Calculated properties

According to DFT (r2SCAN), Na₂W₂O₇ in Cmc2₁ has a maximum longitudinal piezoelectric modulus e of 2.17 C/m², an absolute value of the hydrostatic piezoelectric charge coefficient of 12.3 pC/N, a largest electromechanical coupling k_t² of 9.3 % and a largest effective transverse piezoelectric coefficient of a clamped film of 2.34 C/m².

At the DFT (r2SCAN) level, 4H-ZnSe shows a maximum longitudinal piezoelectric modulus e of 0.03 C/m², a piezoelectric coefficient d_33 maximized over crystal orientation of 0.4 pC/N, a highest shear-mode piezoelectric charge coefficient of 0.9 pC/N, an absolute value of the hydrostatic piezoelectric charge coefficient of 0.3 pC/N, a longitudinal g_max of 4.8 mV m/N and a largest electromechanical coupling k_t² of 0.0 %.

At the DFT (r2SCAN) level, TiPtSi in F-43m shows a maximum longitudinal piezoelectric modulus e of 0.35 C/m², a piezoelectric coefficient d_33 maximized over crystal orientation of 1.7 pC/N, a highest shear-mode piezoelectric charge coefficient of 3.0 pC/N, an absolute value of the hydrostatic piezoelectric charge coefficient of 0.0 pC/N, a longitudinal g_max of 9.0 mV m/N and a largest electromechanical coupling k_t² of 0.2 %.

At the r²SCAN+rVV10 and r²SCAN level, AsOF₃ in P1 shows a maximum longitudinal piezoelectric modulus e of 0.47 C/m² and a largest electromechanical coupling k_t² of 6.6 %.

According to DFT (r2SCAN), SrZnOSe in Cmc2₁ has a maximum longitudinal piezoelectric modulus e of 0.34 C/m², a piezoelectric coefficient d_33 maximized over crystal orientation of 6.4 pC/N, a highest shear-mode piezoelectric charge coefficient of 14.4 pC/N, an absolute value of the hydrostatic piezoelectric charge coefficient of 2.2 pC/N, a longitudinal g_max of 71.7 mV m/N and a largest electromechanical coupling k_t² of 1.5 %.

At the DFT (r2SCAN) level, CaSc2HfO6 in R3 shows a maximum longitudinal piezoelectric modulus e of 0.79 C/m², a piezoelectric coefficient d_33 maximized over crystal orientation of 3.9 pC/N, a highest shear-mode piezoelectric charge coefficient of 5.0 pC/N, an absolute value of the hydrostatic piezoelectric charge coefficient of 2.9 pC/N, a longitudinal g_max of 25.4 mV m/N and a largest electromechanical coupling k_t² of 1.8 %.

At the r²SCAN and PBEsol+U level, ScIn₂CrS₆ in R3 shows a maximum longitudinal piezoelectric modulus e of 0.44 C/m², a piezoelectric coefficient d_33 maximized over crystal orientation of 5.3 pC/N, a highest shear-mode piezoelectric charge coefficient of 7.8 pC/N, an absolute value of the hydrostatic piezoelectric charge coefficient of 1.4 pC/N, a longitudinal g_max of 24.2 mV m/N and a largest electromechanical coupling k_t² of 0.7 %.

At the DFT (r2SCAN) level, Cu2CdGeTeS3 in Cm shows a maximum longitudinal piezoelectric modulus e of 0.24 C/m², a piezoelectric coefficient d_33 maximized over crystal orientation of 4.0 pC/N, a highest shear-mode piezoelectric charge coefficient of 6.2 pC/N, an absolute value of the hydrostatic piezoelectric charge coefficient of 0.6 pC/N, a longitudinal g_max of 36.3 mV m/N and a largest electromechanical coupling k_t² of 0.4 %.

At the r²SCAN+U and HSE06 level, FeTiSbO₆ in P4₂nm shows a maximum longitudinal piezoelectric modulus e of 0.38 C/m², a piezoelectric coefficient d_33 maximized over crystal orientation of 1.3 pC/N, a highest shear-mode piezoelectric charge coefficient of 2.5 pC/N, an absolute value of the hydrostatic piezoelectric charge coefficient of 1.6 pC/N, a longitudinal g_max of 5.5 mV m/N and a largest electromechanical coupling k_t² of 0.2 %.

According to r²SCAN+rVV10 and r²SCAN, CsSmGeS₄ in P2₁2₁2₁ has a maximum longitudinal piezoelectric modulus e of 0.01 C/m², a piezoelectric coefficient d_33 maximized over crystal orientation of 0.1 pC/N, a highest shear-mode piezoelectric charge coefficient of 2.9 pC/N, an absolute value of the hydrostatic piezoelectric charge coefficient of 0.0 pC/N, a longitudinal g_max of 0.9 mV m/N and a largest electromechanical coupling k_t² of 0.0 %.

According to DFT (r2SCAN), Na₂ThF₆ in P321 has a maximum longitudinal piezoelectric modulus e of 0.20 C/m², a piezoelectric coefficient d_33 maximized over crystal orientation of 5.0 pC/N, a highest shear-mode piezoelectric charge coefficient of 10.5 pC/N, an absolute value of the hydrostatic piezoelectric charge coefficient of 0.0 pC/N, a longitudinal g_max of 82.6 mV m/N and a largest electromechanical coupling k_t² of 0.8 %.

At the r²SCAN+U and HSE06 level, CaSc2MoO6 in P1 shows a maximum longitudinal piezoelectric modulus e of 0.83 C/m², a piezoelectric coefficient d_33 maximized over crystal orientation of 5.0 pC/N, a highest shear-mode piezoelectric charge coefficient of 8.3 pC/N, an absolute value of the hydrostatic piezoelectric charge coefficient of 2.4 pC/N, a longitudinal g_max of 38.4 mV m/N and a largest electromechanical coupling k_t² of 2.2 %.

According to DFT (r2SCAN), CaIr₂P₂ in P3₂21 has a maximum longitudinal piezoelectric modulus e of 1.13 C/m², a piezoelectric coefficient d_33 maximized over crystal orientation of 14.8 pC/N, a highest shear-mode piezoelectric charge coefficient of 30.7 pC/N, an absolute value of the hydrostatic piezoelectric charge coefficient of 0.0 pC/N, a longitudinal g_max of 37.8 mV m/N and a largest electromechanical coupling k_t² of 1.8 %.

According to r²SCAN+U and HSE06, GaWMoO₆ in Pc has a maximum longitudinal piezoelectric modulus e of 0.53 C/m², a piezoelectric coefficient d_33 maximized over crystal orientation of 1.6 pC/N, a highest shear-mode piezoelectric charge coefficient of 3.0 pC/N, an absolute value of the hydrostatic piezoelectric charge coefficient of 1.1 pC/N, a longitudinal g_max of 6.5 mV m/N and a largest electromechanical coupling k_t² of 0.3 %.

According to r²SCAN and HSE06, CaFeOSe in Cmc2₁ has a maximum longitudinal piezoelectric modulus e of 0.28 C/m², a piezoelectric coefficient d_33 maximized over crystal orientation of 5.2 pC/N, a highest shear-mode piezoelectric charge coefficient of 9.9 pC/N, an absolute value of the hydrostatic piezoelectric charge coefficient of 2.6 pC/N, a longitudinal g_max of 56.6 mV m/N and a largest electromechanical coupling k_t² of 1.0 %.

At the DFT (r2SCAN) level, CdZn3Se4 in P-43m shows a maximum longitudinal piezoelectric modulus e of 0.07 C/m², a piezoelectric coefficient d_33 maximized over crystal orientation of 1.0 pC/N, a highest shear-mode piezoelectric charge coefficient of 1.7 pC/N, an absolute value of the hydrostatic piezoelectric charge coefficient of 0.0 pC/N, a longitudinal g_max of 11.2 mV m/N and a largest electromechanical coupling k_t² of 0.0 %.

At the r²SCAN+rVV10 and r²SCAN level, ScInTe3 in Cmc21 shows a maximum longitudinal piezoelectric modulus e of 0.27 C/m², a piezoelectric coefficient d_33 maximized over crystal orientation of 4.6 pC/N, a highest shear-mode piezoelectric charge coefficient of 8.5 pC/N, an absolute value of the hydrostatic piezoelectric charge coefficient of 5.4 pC/N, a longitudinal g_max of 30.8 mV m/N and a largest electromechanical coupling k_t² of 0.7 %.

At the DFT (r2SCAN) level, rhombohedral perovskite KNbO₃ shows a maximum longitudinal piezoelectric modulus e of 7.37 C/m², an absolute value of the hydrostatic piezoelectric charge coefficient of 21.5 pC/N, a longitudinal g_max of 114 mV m/N, a largest electromechanical coupling k_t² of 56.2 %, a k²_max (thickness-shear mode) of 89.8 % and a largest effective transverse piezoelectric coefficient of a clamped film of 14.8 C/m².

According to DFT (r2SCAN), Sr₂(NO₃)(OH)₃ in P-62m has a maximum longitudinal piezoelectric modulus e of 0.24 C/m², a piezoelectric coefficient d_33 maximized over crystal orientation of 5.4 pC/N, a highest shear-mode piezoelectric charge coefficient of 10.8 pC/N, an absolute value of the hydrostatic piezoelectric charge coefficient of 0.0 pC/N, a longitudinal g_max of 75.2 mV m/N and a largest electromechanical coupling k_t² of 0.9 %.

According to r²SCAN+rVV10 and r²SCAN, ordered Hg₀.₅Cd₀.₅S in Pmn2₁ has a maximum longitudinal piezoelectric modulus e of 0.62 C/m², a piezoelectric coefficient d_33 maximized over crystal orientation of 14.6 pC/N, a highest shear-mode piezoelectric charge coefficient of 25.0 pC/N, an absolute value of the hydrostatic piezoelectric charge coefficient of 1.0 pC/N, a longitudinal g_max of 105 mV m/N and a largest electromechanical coupling k_t² of 3.2 %.

According to r²SCAN+rVV10 and r²SCAN, Mg2TeS in P3m1 has a maximum longitudinal piezoelectric modulus e of 0.57 C/m², a piezoelectric coefficient d_33 maximized over crystal orientation of 12.2 pC/N, a highest shear-mode piezoelectric charge coefficient of 17.9 pC/N, an absolute value of the hydrostatic piezoelectric charge coefficient of 2.1 pC/N, a longitudinal g_max of 158 mV m/N and a largest electromechanical coupling k_t² of 6.0 %.

According to DFT (r2SCAN), ordered Ge₀.₁₂₅Si₀.₈₇₅O₂ in P3₁21 has a maximum longitudinal piezoelectric modulus e of 0.18 C/m², a piezoelectric coefficient d_33 maximized over crystal orientation of 2.8 pC/N, a highest shear-mode piezoelectric charge coefficient of 5.6 pC/N, an absolute value of the hydrostatic piezoelectric charge coefficient of 0.0 pC/N, a longitudinal g_max of 67.0 mV m/N and a largest electromechanical coupling k_t² of 1.0 %.

According to DFT (r2SCAN), CuBS2 in P21 has a maximum longitudinal piezoelectric modulus e of 0.85 C/m², a piezoelectric coefficient d_33 maximized over crystal orientation of 15.6 pC/N, a highest shear-mode piezoelectric charge coefficient of 36.0 pC/N, an absolute value of the hydrostatic piezoelectric charge coefficient of 8.2 pC/N, a longitudinal g_max of 149 mV m/N and a largest electromechanical coupling k_t² of 7.2 %.

At the r²SCAN+rVV10 and r²SCAN level, Mg3Se2S in Cc shows a maximum longitudinal piezoelectric modulus e of 0.32 C/m², a piezoelectric coefficient d_33 maximized over crystal orientation of 5.8 pC/N, a highest shear-mode piezoelectric charge coefficient of 10.0 pC/N, an absolute value of the hydrostatic piezoelectric charge coefficient of 0.0 pC/N, a longitudinal g_max of 95.6 mV m/N and a largest electromechanical coupling k_t² of 1.9 %.

At the DFT (r2SCAN) level, CsCd(NO₂)₃ in R3 shows a maximum longitudinal piezoelectric modulus e of 0.10 C/m², a piezoelectric coefficient d_33 maximized over crystal orientation of 3.5 pC/N, a highest shear-mode piezoelectric charge coefficient of 6.9 pC/N, an absolute value of the hydrostatic piezoelectric charge coefficient of 0.9 pC/N, a longitudinal g_max of 61.5 mV m/N and a largest electromechanical coupling k_t² of 0.3 %.

According to r²SCAN+rVV10 and HSE06, MgMnGa₄Se₈ in P-4 has a maximum longitudinal piezoelectric modulus e of 0.14 C/m², a piezoelectric coefficient d_33 maximized over crystal orientation of 2.3 pC/N, a highest shear-mode piezoelectric charge coefficient of 6.3 pC/N, an absolute value of the hydrostatic piezoelectric charge coefficient of 0.0 pC/N, a longitudinal g_max of 29.4 mV m/N and a largest electromechanical coupling k_t² of 0.3 %.

At the r²SCAN+U and HSE06 level, MnTi(SO₄)₃ in R3c shows a maximum longitudinal piezoelectric modulus e of 0.16 C/m², a piezoelectric coefficient d_33 maximized over crystal orientation of 3.4 pC/N, a highest shear-mode piezoelectric charge coefficient of 6.6 pC/N, an absolute value of the hydrostatic piezoelectric charge coefficient of 1.1 pC/N, a longitudinal g_max of 32.8 mV m/N and a largest electromechanical coupling k_t² of 0.3 %.

At the DFT (r2SCAN) level, orthorhombic AgInS₂ shows a maximum longitudinal piezoelectric modulus e of 0.43 C/m², a piezoelectric coefficient d_33 maximized over crystal orientation of 9.9 pC/N, a highest shear-mode piezoelectric charge coefficient of 16.0 pC/N, an absolute value of the hydrostatic piezoelectric charge coefficient of 0.9 pC/N, a longitudinal g_max of 107 mV m/N and a largest electromechanical coupling k_t² of 2.3 %.

According to r²SCAN+rVV10 and r²SCAN, AgCd₂InS₄ in Cm has a maximum longitudinal piezoelectric modulus e of 0.51 C/m², a piezoelectric coefficient d_33 maximized over crystal orientation of 12.4 pC/N, a highest shear-mode piezoelectric charge coefficient of 20.6 pC/N, an absolute value of the hydrostatic piezoelectric charge coefficient of 1.3 pC/N, a longitudinal g_max of 123 mV m/N and a largest electromechanical coupling k_t² of 3.1 %.

At the r²SCAN+rVV10 and r²SCAN level, BaAg₂GeSeS₃ in P1 shows a maximum longitudinal piezoelectric modulus e of 0.21 C/m², a piezoelectric coefficient d_33 maximized over crystal orientation of 4.9 pC/N, a highest shear-mode piezoelectric charge coefficient of 11.2 pC/N, an absolute value of the hydrostatic piezoelectric charge coefficient of 2.3 pC/N, a longitudinal g_max of 47.4 mV m/N and a largest electromechanical coupling k_t² of 0.7 %.

At the r²SCAN+U and HSE06 level, Bi₆FeNb₃O₁₈ in P1 shows a maximum longitudinal piezoelectric modulus e of 5.41 C/m², a piezoelectric coefficient d_33 maximized over crystal orientation of 50.6 pC/N, a highest shear-mode piezoelectric charge coefficient of 93.1 pC/N, an absolute value of the hydrostatic piezoelectric charge coefficient of 43.1 pC/N, a longitudinal g_max of 67.2 mV m/N and a largest electromechanical coupling k_t² of 33.5 %.

At the DFT (r2SCAN) level, kurgantaite (SrCaB₅O₉Cl·H₂O) shows a maximum longitudinal piezoelectric modulus e of 1.02 C/m², a piezoelectric coefficient d_33 maximized over crystal orientation of 9.8 pC/N, a highest shear-mode piezoelectric charge coefficient of 18.6 pC/N, an absolute value of the hydrostatic piezoelectric charge coefficient of 6.5 pC/N, a longitudinal g_max of 111 mV m/N and a largest electromechanical coupling k_t² of 10.0 %.